{"compound": "NaAuP2", "space_group": "Cm", "method": "MACE-MPA-0 (machine-learned potential)", "remark": "without LO-TO splitting", "top zone-centre optical mode [cm^-1]": 401}
{"compound": "Mg3La", "space_group": "I4/mmm, tetragonal", "method": "r²SCAN", "ρ(300 K) [micro-ohm cm]": 52.2}